Simulation summary

Calculations on orthorhombic CaCl2 in Pnnm with DD-RSH-CAM yield a theoretical band gap of 9.2 eV. Experimentally, it has a band gap of 10.5 eV (single crystal, XPS and quantum yield).

With r2SCAN+U, we obtain for K5Co2F12 in P-1 a theoretical band gap of 1.0 eV.

Calculations on KLiAl2S4 in P2_1 with HSE06 yield a theoretical band gap of 4.8 eV.

Calculations on BaRuH8 in Cmcm with r2SCAN yield a theoretical band gap of 3.1 eV.

With r2SCAN, we obtain for Ni2N in P4/mmm a theoretical band gap of 0.0 eV.

With evGW0, we obtain for B3O4F in P2_1 a theoretical band gap of 12.8 eV.

With r2SCAN, we obtain for Sc2Pt5In4 in P3m1 a theoretical band gap of 0.0 eV.

With PBE, we obtain for HoAu3 in P21/m (remark: 4f levels left out) a theoretical band gap of 0.0 eV.

With r2SCAN+U+rVV10, we obtain for Pb2FeWO6 in Pnma a theoretical band gap of 1.8 eV.

Calculations on Ac4O5Te in I-4 with HSE06 yield a theoretical band gap of 2.9 eV.

With r2SCAN, we obtain for KCeSe4 in P4/nbm a theoretical band gap of 0.6 eV. When it is measured, the band gap is 1.59 eV.

Calculations on tetragonal RbCrF3 perovskite in I4/mcm with r2SCAN+U+rVV10 yield a theoretical band gap of 2.1 eV.